[HSE06 on r2SCAN geometries] non-crystalline In–Ga–Zn oxide with [In]:[Ga]:[Zn] = 1:1:2, Zn atom (neighbours O at 1.99, 2.03, 2.05 and 2.07 Å; H at 1.71 Å; nearest metal Zn at 2.91 Å; 1.71 Å from the defect) at interstitial H (charge 0; as H on metal; nearest metals Zn at 1.7 Å, Zn at 1.7 Å, Ga at 2.7 Å, Zn at 3.1 Å and In at 3.2 Å) (remark: a learned potential made the glass; the structure isn't a minimum in HSE06; the isotropic part lacks core polarization; this form is never the stable one in HSE06): contact hyperfine coupling to the Zn-67 nucleus = -35.8 MHz, principal value of A(⁶⁷Zn) with the smallest magnitude = -22.7 MHz, ⁶⁷Zn hyperfine tensor eigenvalue of second-largest magnitude = -34.9 MHz, largest-magnitude ⁶⁷Zn A-tensor principal component = -49.9 MHz